Within DD-RSH-CAM with spin-orbit coupling, orthorhombic Na2PdSe2 (space group Immm, orthorhombic) is found to have a calculated band gap Eg of 1.33 eV.
double perovskite strontium aluminum tantalate was studied in DD-r2SCANH with spin-orbit coupling, where its calculated band gap Eg equals 6.23 eV.